According to ωB97X-D3(BJ), gaseous SiF2(OSiMe3)⁻ (singlet, anion of: difluoro(trimethylsiloxo)silicon) has a ZPVE of 3.289 eV.
According to DFT-HSE06, the (V_As + V_B) complex in cubic BAs (space group F-43m, no. 216) (global-minimum configuration found for each charge state) (remark: not checked against measurements) has a lowest principal value of the force dipole tensor at defect charge q = 0 (positive when it dilates the crystal) of -8.3 eV, a middle principal value of the elastic dipole tensor P_ij at q = 0 (positive = expands the crystal) of -8.3 eV and a largest principal value of the elastic dipole tensor in charge state 0 (positive for lattice expansion) of 1.9 eV.
According to DFT-HSE06, yttrium-doped wurtzite Al0.75Sc0.25N (8.33% of cation sites) (unstressed single-domain crystal, disorder represented by a single Al32Sc12Y4N48 quasirandom cell) (remark: the same calculation in r2SCAN+rVV10 missed its lab check) has a piezoelectric strain coefficient d33 of 19.3 pm/V, a piezoelectric strain coefficient d31 of -7.2 pm/V, a piezoelectric strain coefficient d15 of -3.0 pm/V and an effective thin-film piezoelectric constant d33,f, clamped in plane, along c of 10.86 pm/V.
At the scalar-relativistic CCSD(T) level, an isolated pair of neutral Co and Tc atoms (lowest electronic state found, relative to the separate atoms) (remark: not checked against measurements) shows a pair interaction energy at an interatomic distance of 0.7 Å of 536.5 eV, a pair interaction energy at an interatomic distance of 0.8 Å of 299.5 eV, a pair interaction energy at an interatomic distance of 1 Å of 103.2 eV, a pair interaction energy at an interatomic distance of 1.1 Å of 61.06 eV, a pair interaction energy at an interatomic distance of 1.3 Å of 19.89 eV and a pair interaction energy at an interatomic distance of 1.4 Å of 10.88 eV.
According to ωB97M-V//ωB97X-D3(BJ), the gas-phase dissociative electron attachment e⁻ + AsMe2Ph → AsMePh + CH3⁻ (remark: not checked against measurements) has a 0 K thermochemical limit for the reaction of 2.60 eV.
At the DFT-HSE06 level, LaPd2Al2 (space group P4/nmm, no. 129) (DFT-r2SCAN optimised crystal structure) shows a specific Sharvin conductance, (001) plane of 0.271 ×10¹⁵ S/m², a specific Sharvin conductance, (100) plane of 0.717 ×10¹⁵ S/m², a specific Sharvin conductance, (110) plane of 0.683 ×10¹⁵ S/m², a specific Sharvin conductance, (101) plane of 0.670 ×10¹⁵ S/m² and a specific Sharvin conductance, (111) plane of 0.658 ×10¹⁵ S/m².
According to a collision-limit estimate on CCSD(T)//PBE0-D3(BJ), the gas-phase reaction SnMe3(NHMe) → SnMe3 + NHMe (remark: not checked against measurements) has a log10 of an upper bound on the high-pressure rate constant in s⁻¹ at 200 °C of -14.0, a log10 of an upper bound on the high-pressure rate constant in s⁻¹ at 300 °C of -8.3 and a log10 of an upper bound on the high-pressure rate constant in s⁻¹ at 400 °C of -4.4.
At the r2SCAN + Boltzmann transport with a constant mean free path level, L21 Ni2ZrAl (DFT-r2SCAN optimised crystal structure) (remark: this method missed its lab check; the lattice has imaginary phonons at 295 K in one or more functionals; the bands' parts of the mean Hall coefficient nearly cancel, so unequal scattering could change even its sign) shows an ordinary low-field Hall coefficient R_H at 295 K (negative for electrons) of 0.059 ×10⁻¹⁰ m³/C.
At the r2SCAN-D4//ωB97X-D3(BJ) level, the gas-phase dissociative electron attachment e⁻ + TiCl3(NEt2) → TiCl3 + NEt2⁻ (remark: not checked against measurements) shows a 0 K thermochemical limit for the reaction of 2.58 eV.
According to DFT-HSE06, I_C in beta-SiC has a shortest I–Si separation, defect charge +2 of 2.42 Å, an I displacement from the ideal lattice site, charge state +2 of 0.03 Å, a shortest I–Si separation, defect charge +1 of 2.44 Å and an I displacement from the ideal lattice site, charge state +1 of 0.04 Å.
At the DFT-r2SCAN level, Nb_Si in diamond cubic Si (space group Fd-3m, no. 227) (q = +1, Nb displaced from the lattice site after relaxation) shows an on-site force constant of Nb along the softest direction of 6.6 eV/Å², an intermediate principal on-site spring constant k_mid of niobium of 17.4 eV/Å² and a Nb self-force constant along the stiffest principal axis of 17.4 eV/Å².
At the B3LYP-D4/C-PCM level, the fourth transition state in the aqueous cleavage of the Si-N bond of Si(NH2)3-NH2 (a cluster model of silicon nitride) by water (helped by H3PO4) (3 further explicit waters, etchant at 1 mol/L, associative path; at this point: Si-N breaks) shows a length of the Si–N bond to the leaving group of 3.165 Å and a modulus of the imaginary frequency ω_i of 83 cm^-1.
According to r2SCAN+rVV10, polar orthorhombic (Pca21) ZrO2 with Pb on 9.38% of the cation sites and compensating vacancies on 4.69% of the O sites (stress-free, one quasi-random Zr29Pb3O61 cell, uniform polarization reversal with oxygen crossing the cation planes, through Pbcm) has a volume per cation site (TS) of 33.80 Å^3 and a calculated E_g (at the transition state) of 3.12 eV.
According to r2SCAN + Boltzmann transport with a constant mean free path, Ta5Sb4 (space group I4/m, no. 87) (DFT-r2SCAN optimised crystal structure) (remark: this method missed its lab check) has an apparent carrier conc. n_Hall at 295 K (from magnitude of avg. R_H) of 1.34 ×10²² cm⁻³ and a μ_Hall/ℓ (T = 295 K, MFP ℓ in nm) of 1.84 cm²/(V s).
At the DFT-r2SCAN level, an In atom (with a share of the trapped electrons; neighbours O at 2.16, 2.16, 2.32 and 2.52 Å; nearest metal Ga at 2.70 Å; 1.8 Å from the defect) at an O vacancy (charge 0; the missing O was bonded to 2 In and 1 Ga; nearest metals Ga at 1.6 Å, In at 1.8 Å, In at 2.4 Å, Ga at 3.4 Å and In at 3.6 Å) in low-density amorphous InGaZnO4 (4.75 g/cm³) (remark: not checked against measurements; a learned potential made the glass; with the core hole its sign may differ) shows an In 1s binding energy shift in the initial-state approximation, relative to the In mean in the pristine film of 0.64 eV and an initial-state In 1s core-level binding energy shift relative to the same atom in the defect-free structure of 0.14 eV.
According to LAK on r2SCAN geometries, an In atom (bonded to 5 O; 2.64 Å from the defect) at an O vacancy (charge +2; the missing O was bonded to 4 In; nearest metals In at 2.2 Å, In at 2.5 Å, In at 2.6 Å, In at 2.6 Å and In at 3.7 Å) in amorphous In-Ga-Zn oxide (In:Ga:Zn = 10:1:1) (remark: such values missed their lab check, which had only other elements; a learned potential made the glass; the sign means little, as η is near 1) has a QCC C_Q for In-115 of -237 MHz.
At the LDA on r2SCAN+rVV10 geometries level, an isolated slab with 10 metal-atom layers built from bulk ferroelectric Pca21 ZrO2 in the (111) orientation (P_s along c, 1 × (F⁻ adsorbed on the + face, F replacing O on the − face) per cell of area 46 Å²) (remark: not checked against measurements) shows a surface energy (mean of both faces, relative to the crystal and free HF and H2O at 0 K) of 0.96 J m⁻², a total energy referenced to the monoclinic (P21/c) bulk crystal and isolated HF and H2O at T = 0 K of 176.6 meV per cation, an E_rel of the parent crystal (reference: bulk monoclinic P21/c) of 40.1 meV per cation, an energy change ΔE on adding charges to the faces of the bare film by uptake of HF and loss of H2O (per pair, negative when favoured) of -4.209 eV and an E_vac(P+ face) − E_vac(P− face) of 0.33 eV.
At the DFT-r2SCAN level, the (Mg_Hf + N_O) complex in HfZrO4 (space group Pc, no. 7) (ordered alloy, ground-state structure in each charge state) (remark: the supercell may bias an open shell's anisotropy; not checked against measurements) shows a formation energy shift per percent of tensile biaxial (001) strain, q = +2, at E_F = E_V of -53 meV/% and a slope of defect formation energy vs. tensile strain, uniaxial stress along [100], charge +2, Fermi level at the valence band edge of -12 meV/%.
According to r2SCAN on r2SCAN+rVV10 geometries, an N atom (in a molecule with no bond to the surface; bonded to 2 C and Si; accepting an H bond from O) of intact adsorbed SiMe2(NMe2)2 on α-cristobalite SiO2(101) slab with single (Q3) silanols at a coverage of 4.9 nm⁻² (θ = 0.61 nm⁻²) has a Bader effective charge of nitrogen in the ground state of -1.47 e, a Bader charge on N in the core-hole state, including the charge of the hole of -1.31 e and an adsorbate's uptake of Bader electrons in response to core ionisation (overstates the charge transfer) of 0.13.
At the PBE0-D3(BJ)/SMD//B3LYP-D4 level, the aqueous reaction CH3C(O)OOH + Si(OH)(GeH3)3 → CH3COOH + Si(OH)(GeH3)2(OGeH3) (undissociated molecules at 1 mol/L in pure water, no explicit solvent) (remark: checked against only a few measurements) shows a reaction Gibbs energy Δ_rG at 25 °C of -424.2 kJ/mol.
According to HSE06 on r2SCAN geometries, an O atom (bonded to 2 In and 1 Ga; 3.48 Å from the defect) at an O vacancy holding one H (charge -1; as H on metal; the missing O was bonded to 2 In and 1 Ga; nearest metals Ga at 1.8 Å, In at 2.2 Å, In at 2.4 Å, Ga at 3.4 Å and Zn at 3.5 Å) in amorphous In-Ga-Zn oxide (In:Ga:Zn = 3:1:2) (remark: such values missed their lab check; a learned potential made the glass; it may ionize in a larger cell; metals trap two of the electrons, and in HSE06 such forms are almost never as stable as charge +1; the sign means little, as η is near 1) has a ¹⁷O C_Q of 5.34 MHz.
According to ωB97M-V//ωB97X-D3(BJ), the gas-phase dissociative ionization e⁻ + HfCl4(CO) → HfCl4⁺ + CO + 2 e⁻ (remark: not checked against measurements) has a 0 K thermochemical limit for the reaction of 11.64 eV.
According to RPBE//r2SCAN+rVV10, the removal of one surface atom as CuI2(g) on clean Cu(100) surface after uptake of 3.9 I atoms/nm² (1.01 nm² slab cell) (remark: not checked against measurements; an upper bound) has an E_removal (easiest site found, any ligands from the surface) of 3.38 eV.
At the r2SCAN+rVV10 level, the added Mo atom (originally bonded to 4 Mo) carrying 6 CO on Mo(110) with an adatom (1.75 nm² cell) (remark: a state may be metastable) shows an atomic charge of Mo from Bader analysis of 1.36 e, a Q_Bader(ligands, total) of -4.44 e, an outward atomic displacement of Mo of 0.66 Å and a residual coordination number of the Mo atom to the surface of 0.0.